gaseous Nb(NtBu)Br2, name: dibromo(tert-butylimido)niobium | ωB97M-V//ωB97X-D3(BJ) (remark: not checked against measurements) | vertical ionization potential 7.96 eV | adiabatic ionization potential 7.59 eV | EA_ad 1.86 eV | first VDE of the corresponding monoanion 2.07 eV
gaseous InOI, name: iodooxoindium | PBE0-D3(BJ)//ωB97X-D3(BJ) (remark: not checked against measurements) | vertical ionization potential 9.05 eV | adiabatic IE with rearrangement upon ionization 7.76 eV | EA_ad 2.16 eV
gaseous Ge(iPr)Cl3, name: trichloro(isopropyl)germane | PBE0-D3(BJ)//ωB97X-D3(BJ) (remark: not checked against measurements) | vertical ionization potential 10.36 eV | adiabatic ionization potential 9.56 eV | EA_ad 1.27 eV | first VDE of the corresponding monoanion 2.99 eV
gaseous SiHF2I, name: difluoroiodosilane | CCSD(T)//ωB97X-D3(BJ) | vertical ionization potential 10.43 eV | adiabatic ionization potential 10.00 eV
gaseous Al(acac), name: (acetylacetonato)aluminium | r2SCAN-D4//ωB97X-D3(BJ) (remark: not checked against measurements) | vertical ionization potential 7.03 eV | adiabatic ionization potential 6.51 eV | vertical electron affinity 0.40 eV | EA_ad 0.83 eV | first VDE of the corresponding monoanion 1.08 eV
gaseous IrO2Br, name: bromodioxoiridium | r2SCAN-D4//ωB97X-D3(BJ) (remark: not checked against measurements) | vertical ionization potential 9.97 eV | adiabatic ionization potential 9.83 eV | vertical electron affinity 2.00 eV | EA_ad 2.52 eV | first VDE of the corresponding monoanion 2.71 eV
gaseous GeEt2Cl2, name: dichlorodiethylgermane | r2SCAN-D4//ωB97X-D3(BJ) (remark: not checked against measurements) | vertical ionization potential 9.55 eV | adiabatic ionization potential 9.08 eV | EA_ad 0.79 eV | first VDE of the corresponding monoanion 2.62 eV
gaseous C2H3Cl, name: chloroethylene | r2SCAN-D4//ωB97X-D3(BJ) (remark: this method's mean absolute error is over its lab check's limit) | vertical ionization potential 9.86 eV
gaseous HfCl2(OH)2, name: dichlorodihydroxohafnium | CCSD(T)//ωB97X-D3(BJ) (remark: not checked against measurements) | vertical ionization potential 11.45 eV | adiabatic ionization potential 10.80 eV | EA_ad 0.22 eV | first VDE of the corresponding monoanion 2.09 eV
gaseous c-C4F8O, name: octafluorotetrahydrofuran | B2GP-PLYP-D3(BJ)//ωB97X-D3(BJ) | vertical ionization potential 12.74 eV | adiabatic ionization potential 11.86 eV
gaseous TiOBr2, name: dibromooxotitanium | ωB97M-V//ωB97X-D3(BJ) (remark: not checked against measurements) | vertical ionization potential 10.99 eV | adiabatic ionization potential 10.30 eV | vertical electron affinity 2.48 eV | EA_ad 2.79 eV
gaseous HfClBr, name: bromochlorohafnium | r2SCAN-D4//ωB97X-D3(BJ) (remark: not checked against measurements) | vertical ionization potential 8.12 eV | adiabatic ionization potential 7.29 eV | vertical electron affinity 1.22 eV | EA_ad 1.27 eV | first VDE of the corresponding monoanion 1.37 eV